First-principles data

crystal & space group & method & result \\
\hline
K$_2$CeScS$_4$ & P2/m & r2SCAN+rVV10 & electrons per atom (filled shells, K 3p) 6.0; band centre from the valence band top (filled shells, K 3p) -14.82 eV; electrons per atom (filled shells, Ce 5d) 1.8; electrons per atom (filled shells, Ce 4f) 1.2; band centre from the valence band top (filled shells, Ce 4f) -0.39 eV; electrons per atom (filled shells, Sc 3d) 1.5 \\
Y$_2$ScC$_2$ & C2/m & r2SCAN & electrons per atom (filled shells, Y 4d) 1.9; electrons per atom (filled shells, Sc 3d) 1.6; electrons per atom (filled shells, C 2p) 3.4; band centre from the valence band top (filled shells, C 2p) -1.37 eV \\